Simulation summary

r²SCAN gives CaBaSi4 in P6/mmm (periodic 2/2 multilayer) a ρ_calc of 3.542 g/cm³, an average nearest-neighbor distance of 2.676 angstrom, a cell parameter a of 4.079 angstrom, a unit-cell parameter c of 18.85 angstrom, a Ba–neighbour distance averaged over the 12 closest atoms of 3.480 angstrom and a Ca–neighbour distance averaged over the 12 closest atoms of 3.190 angstrom.